(cyclopentadienyl)tris(dimethylamido)hafnium adsorbed on a full inhibitor layer of octylphosphonic acid (bound by OctPO3H2 → PC8H18O3* + ½ H2; 5.4 per nm²) on bare W(110) (1.48 nm² cell) was studied in rev-vdW-DF2//r²SCAN+rVV10 (remark: not checked against measurements), where its adsorption energy for molecular (undissociated) adsorption, negative if favorable equals -0.53 eV. Within transition-state theory on HSE06-D3(BJ)//r²SCAN+rVV10 with a ωB97M-V cluster correction, the reaction BCl3(g) → BCl2* + Cl* (dissociative adsorption) at two bonded surface atoms (bare Si and bare Si) on H/Si(110) surface, H-covered everywhere but the reaction site (1.25 nm² surface cell) (remark: r2SCAN+rVV10 missed its lab check on barriers; a barrierless path may exist) is found to have a log10 of the number of barrier crossings per second per free site from the gas at 1 Torr, 400 °C of 4.3, a log10 of the number of barrier crossings per second per free site from the gas at 1 Torr, 600 °C of 3.8, a log10 of the number of barrier crossings per second per free site from the gas at 1 Torr, 800 °C of 3.6, a log10 of the number of barrier crossings per second per free site from the gas at 1 Torr, 1000 °C of 3.4, a log10 of the rate constant in s⁻¹ from the adsorbed state at 400 °C of 11.7 and a log10 of the rate constant in s⁻¹ from the adsorbed state at 600 °C of 11.8. Within LDA on r²SCAN geometries, the coherent twin interface on the (111) plane in GaN (gallium nitride) (#216) (rotational twin) is found to have an electron potential energy discontinuity at the fault, positive if higher on the cation-face side of 0.079 eV. Within r²SCAN+rVV10, the reaction O-H* + GaMe3 → O-GaMe2* + CH4 (first ligand exchange) on hydroxylated monoclinic ZrO2(-111) surface with a bridging OH density of 4.5 nm⁻² (1.33 nm² surface cell) (remark: not checked against measurements) is found to have an adsorption energy of the reactant before it reacts (negative values mean binding) of -1.37 eV, a net reaction energy including product desorption, from separated reactants to separated products of -1.09 eV, an energy of the separated products relative to the separated reactants, at the best site found of -1.99 eV, a ΔE_rxn from the separated reactants to the adsorbed products, prior to desorption of -1.32 eV and a desorption energy of the gas-phase product of 0.23 eV. Within r²SCAN+rVV10, the reaction BH2* → BH* + H* (decomposition of an adsorbed fragment; the group's H moves to a surface Ge atom that is two bonds from its site, and its B atom bonds to a surface Sn atom that is bonded to its site) at the two atoms of one dimer (Ge-BH2 and Sn-H) on otherwise bare Ge(001)-(2×1) (2.56 nm² surface cell) (remark: the surface rearranged as it relaxed) is found to have a d(H–Ge) at the TS (bond formed) of 1.66 angstrom, a d(B–Sn) at the TS (bond formed) of 2.43 angstrom, a transition-state interatomic distance of the B–H bond broken in the reaction of 2.00 angstrom and a lower bound on the size of the imaginary frequency along the reaction coordinate at the TS of 795 cm-1. the gas-phase DEA pathway from C2F3Br to the fragment anion CF2⁻ and its neutral counterpart CFBr (parent molecule: bromotrifluoroethylene) was studied in r²SCAN-D4//ωB97X-D3(BJ) (remark: not checked against measurements), where its 0 K thermochemical limit for the reaction equals 3.30 eV. Within RPBE at r²SCAN's lattice, interstitial N in bixbyite In2O3 (Ia-3) (charge 0, C1 symmetry, local vibrational mode: the highest of 3, mainly a stretch of O-N) (remark: its lab check passed, but had no case like this) is found to have an ω_harm of 1130 cm-1. the gas-phase dissociative electron attachment e⁻ + Zn(acac)2 → Zn(acac)⁻ + acac (acac: acetylacetonato) was studied in B2GP-PLYP-D3(BJ)//ωB97X-D3(BJ) (remark: not checked against measurements), where its 0 K thermochemical limit for the reaction equals 3.08 eV.